Computed values

Task: estimate the DD-PBE0 on HSE06 geometries result for Au on Si's site next to interstitial F in diamond cubic Si (space group Fd-3m) (charge +1, spin 1/2, about Cs symmetry, nucleus: Au with 6 Si at 2.44 to 2.91 Å and 1 F at 2.57 Å, part of the defect, 2.46 Å from the atom with the most spin).
Answer: N↑ − N↓ in the atom's Voronoi cell 0.113 electrons